Crystal	Space group	System	Theory	Remark	Result
SnZnSeTe	Cm, no. 8	neutral Zn-site vacancy, 36-atom cell, from the pure elements	HSE06 hybrid DFT	doubtful: it includes the strain energy of another functional's geometry	energy of formation 1.29 eV
In2GaAs3	P21, no. 4	neutral Ga-on-In antisite (site 2 of 2), 24-atom cell	DFT-LDA	doubtful: the k-points may have missed a band edge, or a crossing of bands	calculated gap between the highest occupied and lowest unoccupied levels 0.069 eV